At the DFT (LDA) level, the (001) surface of HfCoGe (space group Pnma) (7.1 Å film) shows a work function of 4.06 eV.
According to DFT (r2SCAN), the (110) surface of Mg3Ir2Ag (space group P4/mmm) (4.5 Å film) has a surface energy of 1.43 J/m².
According to r2SCAN+rVV10, a (100)-oriented ordered Cd0.4Hg0.4Zn0.2Se surface (space group I-4m2) (6.4-Å-thick slab) (remark: doubtful: it includes the strain energy of another functional's geometry) has a surface energy of 0.43 J/m².
At the PET-MAD-S 1.6 (machine-learned potential) level, the (010) surface of SrYAgSTe2 (space group Cmcm) (21.4 Å film) shows a surface energy of 0.60 J/m².
According to DFT (LDA), a (100)-oriented Ta2Mo9 surface (space group P-1) (15.5-Å-thick slab) (remark: doubtful: it includes the strain energy of another functional's geometry) has a surface energy of 3.77 J/m².
At the DFT (PBEsol) level, a (100)-oriented Mn2CrCGe surface (space group I4/mcm) (5.2-Å-thick slab) (remark: doubtful) shows a net magnetic moment of 0.79 μB per atom.
According to DFT (r2SCAN), a neutral Al-on-Co antisite in CoNi2AgAl4 (space group P4/mmm) (32-atom cell) has a density of states within about 0.4 eV of the Fermi level of 0.313 states/eV per atom, a spin polarisation near the Fermi level of -18.54 %, a net spin moment of the cell of 2.907 μB and a largest spin moment on one atom of 0.962 μB.
According to optPBE-vdW, a (100)-oriented RuCo2Ni2 surface (space group C2/m) (3.6-Å-thick slab) has a work function of 5.06 eV.
At the r2SCAN+D3(BJ)-ATM level, a (100)-oriented ZrRuPdGa surface (space group I-4m2) (4.2-Å-thick slab) shows a density of states within about 0.2 eV of the Fermi level of 0.625 states/eV per atom.
According to DFT (LDA), an iron-on-nickel substitution in MnNiN2 (space group I-42d) (1 of 8 replaced) (remark: doubtful: it includes the strain energy of another functional's geometry) has a substitution energy of -0.78 eV.
According to hybrid DFT (HSE06), a neutral Na-on-K antisite (site 1 of 2) in K2NaGaI4 (space group P2/m) (32-atom cell, from the pure elements) has a formation energy of 0.47 eV.
At the DFT (r2SCAN) level, Zr2Ta3Ge4 (space group P21/c) shows a volume of 17.4 Å³ per atom.
At the DFT (r2SCAN) level, a (010)-oriented NbW3Mo6 surface (space group P21/m) (6.7-Å-thick slab) shows a mean distance to the nearest neighbour of 2.666 Å, a distance between the film's outermost nuclei of 4.611 Å and a shortest distance between two atoms of 2.624 Å.
At the DFT (r2SCAN) level, a (100)-oriented EuHBr surface (space group P4/nmm) (8.1-Å-thick slab) shows a net magnetic moment of 2.33 μB per atom.
At the optB88-vdW level, a silver-on-indium substitution in Ca2Zn3In (space group Cm) (1 of 4 replaced) (remark: doubtful: it includes the strain energy of another functional's geometry) shows a substitution energy of 0.25 eV.
According to DFT (PBEsol), Fe8Ga (space group I4/mmm) has a formation energy of -0.04 eV per atom.